We ran rev-vdW-DF2 on Sb_{Se} (next to 1 Hf and 2 Sn) in Hf₂ZrSn₂Se₁₀ (space group P-1, no. 2) (1/20 substitution) (remark: doubtful: it includes the strain energy of another functional's geometry) and found that its ΔE_sub is 0.80 eV.
We ran HSE06 on the (010) WVO₄ surface (space group Pbcn, no. 60) (16.6 Å thin film) (remark: not the ground state) and found that its maximum site-projected spin moment is 2.234 μ_B.